At the DFT (PBEsol) level, Pb substituting for Ga in LaIr2Ga2 (I4/mmm) (1 in 10) shows a substitutional energy of 1.7 eV.